1. the gas-phase reaction Rh(MeCp)(chd) → Rh(cyclo[CH2CHCHCHCHCH]) + MeCpH, MeCpH: 1-methylcyclopentadiene, chd: 1,3-cyclohexadiene: r²SCAN+rVV10//PBE0-D3(BJ) (remark: not checked against measurements; a ground state's spin is unsure) ΔH_rxn at 298 K 366.8 kJ mol⁻¹
2. gas-phase reaction La(NEt2)3 + NH3 → La(NH2)(NEt2)2 + HNEt2: PBE0-D3(BJ) (remark: not checked against measurements) heat of reaction at 298 K (ΔH, negative if exothermic) 6.5 kJ mol⁻¹, ΔS_rxn at 298 K and 1 bar 46 J/(mol K)
3. bimolecular gas-phase exchange WF6 + SiH(CH3)3 → WHF5 + SiF(CH3)3: CCSD(T)//ωB97X-D3(BJ) (remark: not checked against measurements) heat of reaction ΔH at 298 K 12.2 kJ mol⁻¹
4. gas-phase reaction Sc(MeCp)3 → ScH(MeCp)2 + cyclo[C(CH2)CHCHCHCH]: CCSD(T)//PBE0-D3(BJ) (remark: not checked against measurements) ΔH_rxn at 298 K 224.2 kJ mol⁻¹
5. the gas-phase reaction Rh2Cl2(CO)4 → Rh2Cl2(CO)3 + CO: r²SCAN+rVV10//PBE0-D3(BJ) (remark: not checked against measurements) ΔH_rxn at 298 K 236.9 kJ mol⁻¹
6. gas-phase reaction Ga(NEt2)3 + NH3 → Ga(NH2)(NEt2)2 + HNEt2: PBE0-D3(BJ) (remark: not checked against measurements) heat of reaction at 298 K (ΔH, negative if exothermic) -4.8 kJ mol⁻¹, ΔS_rxn at 298 K and 1 bar 47 J/(mol K)
7. the gas-phase oxidative addition Pt(CH3)2(CO) + NH3 → PtH(CH3)2(NH2)(CO): r²SCAN-D4//ωB97X-D3(BJ) (remark: the same calculation in ωB97M-V missed its lab check on transition metals' reaction enthalpies; a species has a lower, rearranged form) heat of reaction ΔH at 298 K 31.9 kJ mol⁻¹
8. gas-phase oxidative addition Ir(MeCp) + SiH2Cl2 → IrH(SiHCl2)(MeCp): PBE0-D3(BJ)//ωB97X-D3(BJ) (remark: the same calculation in ωB97M-V missed its lab check on transition metals' reaction enthalpies; strong spin-orbit coupling is left out) heat of reaction ΔH at 298 K -362.9 kJ mol⁻¹
9. gas-phase reaction Si(CH3)2(N(CH3)2)2 + SiH(OSiH3)3 → SiH(CH3)2(N(CH3)2) + Si(OSiH3)3(N(CH3)2), second reactant: a molecular model of a hydride; surface modeled: silica: PW6B95-D3(BJ)//ωB97X-D3(BJ) (remark: not checked against measurements) heat of reaction ΔH at 298 K -5.4 kJ mol⁻¹
10. the gas-phase reaction WO2I → WO2 + I: ωB97M(2)//PBE0-D3(BJ) (remark: not checked against measurements) ΔH_rxn at 298 K 334.2 kJ mol⁻¹
11. the gas-phase reaction Al(MeCp)I2 → AlI2 + MeCp: RPBE//PBE0-D3(BJ) (remark: not checked against measurements) ΔH_rxn at 298 K 237.5 kJ mol⁻¹
12. the gas-phase reaction SiI3OC(CH3)(CHC(CH3)(O)) → SiI2OC(CH3)(CHC(CH3)(O)) + I: ωB97M-V//PBE0-D3(BJ) ΔH_rxn at 298 K 128.8 kJ mol⁻¹
13. the gas-phase reaction CH2CHCHCCH2 → CH2CHCHCCH + H: rev-vdW-DF2//PBE0-D3(BJ) ΔH_rxn at 298 K 351.4 kJ mol⁻¹
14. gas-phase reaction SiHCl3 → SiHCl2 + Cl: r²SCAN-D4//PBE0-D3(BJ) (remark: not checked against measurements) ΔH_rxn at 298 K 448.8 kJ mol⁻¹
15. silyl-transfer reaction Al(CH3)3 + SiHCl3 → Al(SiCl3)(CH3)2 + CH4 in the gas phase: PW6B95-D3(BJ)//ωB97X-D3(BJ) (remark: not checked against measurements) heat of reaction ΔH at 298 K -23.2 kJ mol⁻¹
16. gas-phase abstraction Pt(CH3)2(cod) + H → Pt(cyclo[CH2CH2CHCHCH2CHCHCH])(CH3)2 + H2, cod: 1,5-cyclooctadiene: PBE0-D3(BJ)//ωB97X-D3(BJ) (remark: the same calculation in ωB97M-V missed its lab check on transition metals' reaction enthalpies) heat of reaction ΔH at 298 K -56.9 kJ mol⁻¹
17. gas-phase reaction ZnCl(OMe) → ZnHCl + HCHO: CCSD(T)//PBE0-D3(BJ) (remark: not checked against measurements) heat of reaction at 298 K (ΔH, negative if exothermic) 103.4 kJ mol⁻¹
18. BBr2 + HBr abstraction channel of the gas-phase H + BBr3 reaction: PBE0-D3(BJ)//ωB97X-D3(BJ) heat of reaction ΔH at 298 K 52.6 kJ mol⁻¹
19. gas-phase reaction Bi(OMe)3 + H2O → Bi(OH)(OMe)2 + MeOH: PBE0-D3(BJ) (remark: not checked against measurements) heat of reaction at 298 K (ΔH, negative if exothermic) 2.3 kJ mol⁻¹, ΔS_rxn at 298 K and 1 bar 33 J/(mol K)
20. gas-phase protolysis Cu(dmap)2 + HCl → Cu(dmap)Cl + Hdmap, Hdmap: 1-dimethylamino-2-propanol, dmap: 1-dimethylamino-2-propoxide: PW6B95-D3(BJ)//ωB97X-D3(BJ) (remark: the same calculation in ωB97M-V missed its lab check on transition metals' reaction enthalpies) heat of reaction ΔH at 298 K -13.7 kJ mol⁻¹
21. gas-phase reaction GaCl2(NHEt) → GaCl2(NH2) + C2H4: CCSD(T)//PBE0-D3(BJ) (remark: not checked against measurements) heat of reaction at 298 K (ΔH, negative if exothermic) 65.0 kJ mol⁻¹
22. gas-phase reaction Zn(C2H5)(acac) → Zn(C2H5) + acac, acac: acetylacetonate: PBE0-D3(BJ) (remark: not checked against measurements) ΔH_rxn at 298 K 391.5 kJ mol⁻¹, ΔS_rxn (298 K, 1 bar) 197 J/(mol K)
23. the gas-phase reaction Al(CH3CH(CH2)CH3)2F → Al(CH3CH(CH2)CH3)(CH3CHCH2)F + CH3: r²SCAN-D4//PBE0-D3(BJ) (remark: not checked against measurements) ΔH_rxn at 298 K 286.8 kJ mol⁻¹
24. gas-phase reaction CH3CCC(CH3)O → CH3C(O)CCCH2 + H: ωB97M(2)//PBE0-D3(BJ) (remark: not checked against measurements) ΔH_rxn at 298 K 382.0 kJ mol⁻¹
25. gas-phase reaction Al(OiPr)3 → Al(OH)(OiPr)2 + propene: ωB97M-V//PBE0-D3(BJ) (remark: not checked against measurements) heat of reaction at 298 K (ΔH, negative if exothermic) 58.9 kJ mol⁻¹, reaction free energy at 298 K and 1 bar 1 kJ mol⁻¹, reaction free energy at 500 K and 1 bar -41 kJ mol⁻¹, reaction free energy at 700 K and 1 bar -83 kJ mol⁻¹
26. gas-phase reaction Si(CH3)3(N(CH3)2) → Si(CH3)3(NCH3) + CH3: CCSD(T)//PBE0-D3(BJ) ΔH_rxn at 298 K 351.1 kJ mol⁻¹
27. the gas-phase reaction Ru(dmpd)2 + H2 → Ru(dmpd)H + Hdmpd, dmpd: 2,4-dimethylpentadienyl: r²SCAN-D4//PBE0-D3(BJ) (remark: not checked against measurements) heat of reaction at 298 K (ΔH, negative if exothermic) 223.8 kJ mol⁻¹
28. gas-phase oxidative addition Rh(acac)(cod) + HI → RhH(acac)(cod)I, acac: acetylacetonate, cod: 1,5-cyclooctadiene: PW6B95-D3(BJ)//ωB97X-D3(BJ) (remark: the same calculation in ωB97M-V missed its lab check on transition metals' reaction enthalpies) heat of reaction ΔH at 298 K -29.8 kJ mol⁻¹
29. gas-phase reaction CH3CH(CH3)CH3 → CH3C(CH3)CH3 + H: rev-vdW-DF2//PBE0-D3(BJ) (remark: not checked against measurements) ΔH_rxn at 298 K 391.9 kJ mol⁻¹
30. the gas-phase reaction AsH2(NEtMe) → AsH3 + MeN=CHMe: ωB97M-V//PBE0-D3(BJ) (remark: not checked against measurements) heat of reaction at 298 K (ΔH, negative if exothermic) 39.9 kJ mol⁻¹, reaction free energy at 298 K and 1 bar -7 kJ mol⁻¹, reaction free energy at 500 K and 1 bar -39 kJ mol⁻¹, reaction free energy at 700 K and 1 bar -71 kJ mol⁻¹
31. gas-phase reaction Zr(NMe2)3(OtBu) → Zr(NMe2)3(OH) + Me2C=CH2: PBE0-D3(BJ) (remark: not checked against measurements) heat of reaction at 298 K (ΔH, negative if exothermic) 79.8 kJ mol⁻¹, ΔS_rxn at 298 K and 1 bar 205 J/(mol K)
32. the gas-phase reaction GaEt3 + HF → GaEt2F + C2H6: PBE0-D3(BJ) heat of reaction at 298 K (ΔH, negative if exothermic) -123.8 kJ mol⁻¹, ΔS_rxn at 298 K and 1 bar 19 J/(mol K)